First-principles data

[r²SCAN] LiPmPtSn (F-43m): occupation n_5d per Pm atom = 2.5, centroid of the occupied Pm 5d PDOS (E_VBM = 0) = -2.26 eV, occupation n_5d per Pt atom = 9.0, centroid of the occupied Pt 5d PDOS (E_VBM = 0) = -3.19 eV, occupation n_5s per Sn atom = 1.4, centroid of the occupied Sn 5s PDOS (E_VBM = 0) = -7.64 eV
[r²SCAN] orthorhombic YMg14Si (No. 38): reflectance (λ = 450 nm) = 81 %, reflectance (λ = 550 nm) = 81 %, reflectance (λ = 633 nm) = 80 %, reflectance (λ = 650 nm) = 81 %
[r²SCAN] tetragonal Y3Ir2Au (No. 123): nearest-neighbour Y–Ir distance = 2.95 Å, nearest-neighbour Y–Au distance = 3.11 Å
[r²SCAN] tetragonal Pt8In (No. 139): heat of formation = -0.19 eV/atom
[r²SCAN] Hf6GaSn2 (P-62m): DOS(E_F) (with SOC) = 0.50 per eV per atom
[r2SCAN + SOC] orthorhombic silver tetrafluoroborate (No. 62): bandgap (r2SCAN, SOC included) = 3.58 eV
[r2SCAN+rVV10] trigonal Ac2HgO2S2 (No. 164): occupation n_2p per O atom = 4.7, centroid of the occupied O 2p PDOS (E_VBM = 0) = -1.84 eV, occupation n_3p per S atom = 4.8, centroid of the occupied S 3p PDOS (E_VBM = 0) = -1.39 eV
[r²SCAN] Ni2IrPdSi2 (P4mm): electric field gradient V_zz at Ni = 1.93 ×10²¹ V/m², EFG asymmetry parameter η at the Ni site = 0.41, Ni quadrupolar coupling constant C_Q (absolute value) = 7.56 MHz, highest ν_NQR(Ni) = 3.88 MHz, electric field gradient V_zz at Pd = -4.88 ×10²¹ V/m², EFG asymmetry parameter η at the Pd site = 0.00